Computed values

rhombohedral NiF3 (nickel trifluoride) (R-3) was studied in classical Monte Carlo in a field (on HSE06's couplings and r2SCAN+U's moments), where its peak entropy change in 5 T per volume equals 40 mJ/(cm³ K) and its peak entropy change in 5 T equals 8.9 J/(kg K).